{"compound": "clean (0001) surface of ruthenium", "system": "reaction Ru(C6H6)(chd) → Ru(chd)* + C6H6* (Ru(C6H6)(chd) = (benzene)(1,3-cyclohexadiene)ruthenium), surface cell area 1.01 nm², p = 10 Pa", "method": "transition-state theory on rev-vdW-DF2//r²SCAN+rVV10", "remark": "this method missed its lab check on sticking probabilities; a higher saddle may lie on the way; crowded by its periodic images; the adsorbed molecule has a nearly broken bond; the product can fall back, so it assumes a further step that takes 1 s; the saddle covers only part of the step; with estimated vibrations", "log10 of the net rate per site in s⁻¹ at 150 °C, for this reaction in the absence of competing ones": 3.0, "log10 of the net rate per site in s⁻¹ at 250 °C, for this reaction in the absence of competing ones": 3.3, "log10 of the net rate per site in s⁻¹ at 350 °C, for this reaction in the absence of competing ones": 3.0, "log10 of the net rate per site in s⁻¹ at 450 °C, for this reaction in the absence of competing ones": 2.8}
{"compound": "cluster of 3 Cu atoms on the clean rutile TiO₂(110) surface", "system": "without surface reaction", "method": "PBEsol", "remark": "the same calculation in r2SCAN+rVV10 missed its lab check; depends on the slab's thickness", "energy of the heaped or upright form less the flat-lying form [eV]": -0.08}
{"compound": "Cl in the symmetric tilt Σ3(111)/[1-10] GB of fcc Rh", "system": "one impurity atom per 0.75 nm²", "method": "r2SCAN", "remark": "only its sign was checked against measurements; the host has moments that may be an artifact", "effect of solute on work of separation, per solute atom, Rice-Wang (positive = cohesion-enhancing, negative = embrittling), without solute rearrangement to other surface sites [eV]": -3.63, "solute-induced change in work of separation, without solute migration to a more stable surface site [J/m²]": -0.77}
{"compound": "amorphous InGaZnO4 of low density (5.24 g/cm³)", "system": "hydroxyl's O at interstitial H (charge -1; with two electrons trapped on metals)", "method": "LAK ΔSCF on r²SCAN geometries", "remark": "a learned potential made the glass; some sites may ionize in a larger cell; some sites aren't minima in HSE06; most sites include a lasting rearrangement of the glass; most sites are probably less stable than at charge +1", "1-standard-deviation spread of the O 1s XPS chemical shift over 32 sites [eV]": 0.42}
{"compound": "gas-phase ion-pair formation e⁻ + AuMe(N2) → AuMe⁻ + N2⁺ + e⁻", "method": "PBE0-D3(BJ)//ωB97X-D3(BJ)", "remark": "not checked against measurements", "0 K thermochemical threshold energy [eV]": 15.78}
{"compound": "amorphous In-Ga mixed oxide with a molar In-to-Ga ratio of 1:1", "system": "Ga atom (bonded to 4 O; 3.23 Å from the defect) at an O vacancy (charge 0; the missing O was bonded to 2 In and 1 Ga; nearest metals Ga at 1.5 Å, In at 1.7 Å, In at 2.7 Å, Ga at 3.1 Å and Ga at 3.2 Å)", "method": "HSE06 on r²SCAN geometries", "remark": "such values missed their lab check; a learned potential made the glass", "⁷¹Ga quadrupolar coupling constant C_Q [MHz]": 21.1}
{"compound": "lone lithium atom on a free-standing one-layer 1T-HfS₂ membrane with one missing S atom in the top face", "method": "rev-vdW-DF2 on r²SCAN+rVV10 geometries", "remark": "the same calculation in r2SCAN+rVV10 missed its lab check; a site away from the opening is lower", "binding energy at the most stable site, relative to the free atom (positive = bound) [eV]": 2.58, "ΔE_min (ref. adatom on pristine sheet) [eV]": 0.25}
{"compound": "hydroxylated α-Al₂O₃(0001) (15.3 bridging OH/nm²)", "system": "B atom (in BCl; bonded to Cl, and to 2 O of the surface) of the adsorbed product of the step O-H* + O-BCl2* → (O)2BCl* + HCl (earlier: BCl3 binds at O-H and loses Cl as HCl), areal coverage of 0.73 per square nanometer", "method": "PBEsol ΔSCF on r²SCAN+rVV10 geometries", "remark": "not checked against measurements; the product may have lower forms", "B 1s BE shift from B with 3 bonded Cl neighbors in BCl₃ vapor [eV]": -3.31}